Simulation summary

Q: What does r²SCAN+rVV10 give for orthorhombic rubidium copper oxide Rb5CuO3 in Immm, orthorhombic?
A: The heat of formation is -1.11 eV atom⁻¹.

Q: What does r2SCAN give for rhombohedral Br3Ca4KP2 in R-3m, rhombohedral?
A: The B_0 is 34 GPa.

Task: estimate the r2SCAN result for a (0001) slab of rhombohedral Sc2HfTaOs4 intermetallic in R-3m, rhombohedral.
Answer: E_surf 3.03 J/m2

Q: What does r²SCAN+rVV10 give for a (116) slab of tetragonal sodium mercury telluride Na6HgTe3 in I4/mmm, tetragonal?
A: The E_surf is 0.36 J/m2.